crystal & space group & system & functional & remark & surface energy γ [J/m2] \\
\hline
ScZrZn2 & Fm-3m & (110) surface, 7.0 Å film & OFR2 & doubtful: it includes the strain energy of another functional's geometry & 1.6 \\
Al2GeS & I-42d, tetragonal & (110) surface plane, 9.9 Å thick & LDA & doubtful: it includes the strain energy of another functional's geometry & 0.8 \\
CuMg2 & Fddd, orthorhombic & (010) surface plane, 4.5 Å thick & EAM (force field) & - & 0.6 \\
PtAuCuIn & I-4m2 & (100) surface, 4.0 Å film & PBEsol & - & 1.3 \\